crystal, case, method, remark, segregation energy from a substitutional site in bulk RhAl (negative if bound) [eV]
Zn-for-Rh substitution at the Σ5 (310)[001] symmetric tilt grain boundary in RhAl of CsCl type, "substituting for Rh 1.3 Å from the boundary plane, one solute atom per 0.84 nm²", r²SCAN, not checked against measurements, -1.63
RhAl(110)/O-terminated α-quartz SiO2(0001) coincidence interface with Ti substituted on Al sites, "substituting on the most compressed Al site, one solute atom per 1.25 nm², matched at 10:6 surface cells, rotated by 0°, SiO2 strained by 0.9% and -1.1%", r²SCAN, "not checked against measurements; an idealized interface, with no sites tried inside the SiO2; the partner has distorted", -0.85